Calculated properties

Calculations on the Ta interstitial ($\mathrm{Ta_{i}}$) in zinc blende GaAs (charge +1, spin 1, about C3v symmetry, nucleus: As with 4 Ga at 2.45 to 2.59 Å and 1 Ta at 2.89 Å, 2.89 Å from the atom with the most spin, mean of 3 alike) with PBEsol on HSE06 geometries (remark: the isotropic part lacks core polarization; in a test radical the isotropic part was over 25% off the all-electron value) yield a ⁷⁵As isotropic hfcc of -11.1 MHz and a ⁷⁵As anisotropic hyperfine constant b (A∥ = a + 2b) of 7.02 MHz.